{"compound": "PbAs2S4", "space_group": "Pnma", "system": "pressure: 4 GPa", "method": "HSE06@PBE", "calculated lowest direct bandgap [eV]": 1.383}
{"compound": "lanarkite (Pb2SO5)", "method": "SCAN", "calculated lowest direct bandgap [eV]": 3.561}
{"compound": "HfPtSi", "space_group": "F-43m", "system": "+2% uniaxial strain along [001]", "method": "HSE06@PBE", "calculated lowest direct bandgap [eV]": 2.627}
{"compound": "TiSi3C4", "space_group": "P3m1", "system": "-3% uniaxial strain parallel to [11-20]", "method": "GFN1-xTB (tight binding)", "calculated lowest direct bandgap [eV]": 0.764}